Sc2Ag2Cr3WO16 [P-4m2]; HSE06 hybrid DFT; enthalpy of mixing ΔH_mix from the I-4m2 end members ScAgCr2O8 and ScAgW2O8 -21.46 meV per atom